We ran ωB97X-D3(BJ) on gaseous Ir(MeCp)(chd) (chd: 1,3-cyclohexadiene) and found that its dipole moment is 1.13 D. When gaseous TiF(NMe2) (name: (dimethylamido)fluorotitanium) is calculated with ωB97M-V without VV10//ωB97X-D3(BJ), the dipole moment is 3.31 D. We ran scalar-relativistic r2SCAN on a free pair of neutral neon and germanium atoms (lowest electronic state located, positive if the negative end points away from Ge) and found that its dipole moment (0.45 Å apart) is 0.99 D, its dipole moment (0.5 Å apart) is -0.02 D, its dipole moment (0.6 Å apart) is -2.97 D, its dipole moment (0.7 Å apart) is -3.66 D, its dipole moment (0.8 Å apart) is -4.21 D and its dipole moment (0.9 Å apart) is -4.16 D. When gaseous TaF4I is calculated with ωB97X-D3(BJ), the dipole moment is 1.41 D.